- Na2AgP (space group Cmcm): PET-OMAD-S (machine-learned potential) (remark: without LO-TO splitting) highest optical phonon frequency at Γ 320 1/cm
- OsS2Cl12 (space group C2/m): r²SCAN+rVV10 largest atomic spin magnetic moment 1.531 Bohr magnetons
- Au1 Bi1 O2 (space group P21/m, No. 11): MACE-MPA-0+D3(BJ) (machine-learned potential) B_0 62 GPa
- Al2 Cd1 Te4 (space group P-42m, No. 111): PET-OMAD-S (machine-learned potential) B_0 32 GPa